## solid solution of chlorine in nickel at a temperature of 400 K
r²SCAN results
free energy of segregation to grain boundaries: -1.27 eV
segregation energy at the deepest site: -1.48 eV
volume added per dissolved atom: 6.05 Å³

## GaP(001)–Lu interface
r²SCAN with HSE06 band edges results
remark: this method failed a lab check: a barrier's change between two contacts on one III–V crystal; this method failed a lab check: a barrier's change between two nitrides or other such compounds on Si or Ge
electron barrier: 0.783 eV
hole barrier: 1.45 eV